r2SCAN run on HfZrV4 (space group F-43m), neutral Hf vacancy, 24-atom cell finished: average outward movement of the atoms coordinating the defect site = 0.109 Å, largest displacement of a host atom = 0.210 Å
r2SCAN run on Ba2PoMnO6 (space group Fm-3m), neutral Po vacancy, 40-atom cell (remark: not the ground state) finished: average outward movement of the atoms coordinating the defect site = 0.157 Å, largest displacement of a host atom = 0.157 Å
r2SCAN run on Ti3La4LiO12 (space group P-1, No. 2), neutral La antisite on the Ti site (site 1 of 3), 40-atom supercell finished: average outward movement of the atoms coordinating the defect site = 0.272 Å, largest displacement of a host atom = 0.373 Å
r2SCAN+rVV10 run on Mo3TiSe3Te5 (space group P1, No. 1), neutral Ti antisite on the Mo site (next to 1 Se and 5 Te), 24-atom supercell finished: average outward movement of the atoms coordinating the defect site = 0.010 Å, largest displacement of a host atom = 0.087 Å
r2SCAN run on AlIn2Sc4N7 (space group Imm2, No. 44), neutral Al antisite on the In site (site 1 of 2), 28-atom supercell finished: average outward movement of the atoms coordinating the defect site = -0.126 Å, largest displacement of a host atom = 0.130 Å
r2SCAN run on ZnK2Te2 (space group C2/c, No. 15), neutral Zn-site vacancy, 30-atom supercell finished: average outward movement of the atoms coordinating the defect site = 0.056 Å, largest displacement of a host atom = 0.212 Å
r2SCAN run on AgMg2BaSi (space group I4mm, No. 107), neutral Si antisite on the Mg site, 25-atom supercell finished: average outward movement of the atoms coordinating the defect site = -0.070 Å, largest displacement of a host atom = 0.187 Å
r2SCAN+rVV10 run on MoVTe4 (space group P-3m1), neutral Te vacancy (site 4 of 4), 36-atom cell finished: average outward movement of the atoms coordinating the defect site = 0.472 Å, largest displacement of a host atom = 1.738 Å
r2SCAN run on AlGa6Sb7 (space group P1, No. 1), neutral Ga-site vacancy (site 4 of 6), 28-atom supercell finished: average outward movement of the atoms coordinating the defect site = -0.248 Å, largest displacement of a host atom = 0.295 Å
r2SCAN run on ZnNiAs (space group P4/nmm, No. 129), neutral Zn antisite on the Ni site, 24-atom supercell finished: average outward movement of the atoms coordinating the defect site = 0.036 Å, largest displacement of a host atom = 0.103 Å
r2SCAN run on Co3IrSc2 (space group R-3m, No. 166), neutral Sc-site vacancy, 24-atom supercell finished: average outward movement of the atoms coordinating the defect site = -0.050 Å, largest displacement of a host atom = 0.277 Å
PBEsol run on UCu5 (space group F-43m), neutral Cu-on-U antisite, 24-atom cell finished: average outward movement of the atoms coordinating the defect site = -0.064 Å, largest displacement of a host atom = 0.070 Å